P grain-boundary diffusion in bcc Mo, Σ9 (114)/[11̄0] symmetric tilt boundary | PBEsol (remark: the same calculation in r2SCAN missed its lab check) | Em^[11̄0] (P interstitial/interstitialcy): 1.33 eV | Em^[221̄] (P interstitial/interstitialcy): 3.14 eV